Calculated properties

Calculations on ordered Bi2Se0.5Te2.5 (R-3m, #166) with rVV10 (remark: without LO-TO splitting) yield a highest Γ-point phonon frequency of 139 cm⁻¹.
Calculations on ordered Mg0.5Cd0.5HfO3 (Amm2, #38) with BEEF-vdW yield a conduction-band effective mass of 0.42 m_0.
With GGA-PBEsol, we obtain for CoPtFe (Imm2, #44) a formation energy from the elements of -0.1 eV atom⁻¹.
Calculations on Bi2GeO5 (Cmc2_1, #36) with GGA-PBEsol (remark: without LO-TO splitting) yield a highest Γ-point phonon frequency of 799 cm⁻¹.
With vdW-DF, we obtain for TiO3 (R-3m, #166) (remark: doubtful: a missing or small moment may come from starting with too little spin, or none) a net magnetic moment μ of 0.0 μ_B/atom.
Calculations on V3Pd2 (I4/mmm, #139) with BEEF-vdW yield an atomic volume of 14 Å3/atom.
Calculations on Zr3TaV4Ge4 (I4mm, #107) with r²SCAN yield an atomic volume of 16 Å3/atom.
Calculations on Li2HgSiSe2Te2 (Fmm2, #42) with HSE yield a maximum first-shell bond length around mercury of 2.820 Å.